Simulation summary

Crystal & Space group & Method & Remark & MgZnSiO4–MgZnGeO4 mixing energy (Imma endmembers as reference) [meV/atom] \\
\hline
Zn2Mg2SiGeO8 & Imm2 & LAK & doubtful: it includes the strain energy of another functional's geometry & 5.239 \\